First-principles data

## O6 Sn1 Sr2 Zr1 in P4/m, no. 83
MACE-MPA-0 (machine-learned potential) results
lowest optical phonon at the zone centre (negative if imaginary): 37.64 cm⁻¹

## Al1 Ge2 O6 Ta1 in P4/mmm, no. 123, pressure: 20 GPa
HSE06@PBE results
calculated band gap: 2.29 eV

## As1 Nb2 P1 in Imm2, no. 44, -1.5% isotropic strain within the (001) plane
PBE results
density of states within about 0.2 eV of the Fermi level: 0.194 states/eV per atom
energy relative to the unstrained cell: 8.076 meV/atom
mean in-plane stress, positive in tension: -5.024 GPa

## Al1 Ga1 N1 P1 in R3m, no. 160
LDA results
volume: 15.1 Å³/atom

## B3 Ga1 P4 in P-43m, no. 215
PBE+D3(BJ) results
bulk modulus: 139 GPa

## sodium sulfate-V, +1.5% isotropic strain within the (001) plane
MACE-MPA-0+D3(BJ) (machine-learned potential) results
energy relative to the unstrained cell: 1.692 meV/atom
mean in-plane stress, positive in tension: 1.355 GPa

## Bi1 S1 Sb1 Te2 in R3m, no. 160
LDA results
calculated band gap: 0.48 eV

## Ge1 Ni4 Si3 in R3, no. 146
rVV10 results
density of states within about 0.2 eV of the Fermi level: 0.354 states/eV per atom